Calculations on V_O + H near the interface of amorphous Al2O3 on beta-Ga2O3(-201) (6.0 Å into the β-Ga2O3 from interface 1) with r²SCAN (remark: one site in one model; not checked against measurements) yield a binding energy (positive if bound) relative to interstitial H 4.3 Å into the β-Ga2O3 (Fermi level at the CBM of β-Ga2O3) of 1.08 eV.